First-principles data

crystal	space group	functional	result
In12SnBi7	R-3	r2SCAN+rVV10	In 5s projected DOS at the Fermi level (states/eV per In atom) 0.10; In 5p projected DOS at the Fermi level (states/eV per In atom) 0.20; Sn 5s projected DOS at the Fermi level (states/eV per Sn atom) 0.11; Sn 5p projected DOS at the Fermi level (states/eV per Sn atom) 0.25; Bi 6s projected DOS at the Fermi level (states/eV per Bi atom) 0.026; Bi 6p projected DOS at the Fermi level (states/eV per Bi atom) 0.55
SrCdCl4	I41/a	DFT-HSE06	calculated band gap 5.43 eV
Sr3Ga2O5Cl2	P2_12_12_1	DFT-r2SCAN	average partial charge on strontium by Bader partitioning 1.64 e; average partial charge on gallium by Bader partitioning 1.90 e; average partial charge on oxygen by Bader partitioning -1.41 e; average partial charge on chlorine by Bader partitioning -0.84 e
Y3OsO7	C2221	DFT-r2SCAN	E(VB) − E(VB−1) in the spin channel of the valence-band maximum 0.08 eV